Calculated properties

[rev-vdW-DF2] PMe3 adsorbed on bare Cu(111), not dissociated, surface concentration 1.14E14 cm-2: shortest bond from adsorbate P to surface Cu = 2.26 Å